Computed values

- cubic UNi₄Zn (F4̄3m): r2SCAN largest spin moment within a sphere 1.53 μB